{"formula": "the reaction Rh(CH2CHCH2)(CO)2(g) → Rh(s) + 3/2 C2H2(g) + 2 CO(g) + H2(g)", "xc": "ωB97M-V with measured sublimation enthalpies", "remark": "this method missed its lab check", "ΔH_298K for the reaction [eV]": 3.06}
{"formula": "reaction Ru(dmbd)(CO)3(g) + 3 [AlH(CH3)2]2(g) → RuAl6(s) + dmbd(g) + 3 CO(g) + 6 CH3(g) + 6 CH4(g)", "case": "dmbd: 2,3-dimethylbutadiene", "xc": "ωB97M-V with measured sublimation enthalpies and rev-vdW-DF2's formation energy of the solid", "remark": "this method missed its lab check", "ΔH_298K for the reaction [eV]": 8.41}
{"formula": "reaction 3 NiCp(NO)(g) + SiCl4(g) + 7/2 H2(g) → Ni3Si(s) + 3 CpH(g) + 3 NO(g) + 4 HCl(g)", "xc": "ωB97M-V with measured sublimation enthalpies and rev-vdW-DF2's formation energy of the solid", "remark": "this method missed its lab check", "ΔH_298K for the reaction [eV]": -0.48}
{"formula": "reaction Mo(PhEt)2(g) + 16 O2(g) → Mo(s) + 16 CO2(g) + 10 H2(g)", "case": "PhEt: ethylbenzene", "xc": "ωB97M(2) with measured sublimation enthalpies", "remark": "the same calculation in ωB97M-V missed its lab check", "ΔH_298K for the reaction [eV]": -65.71}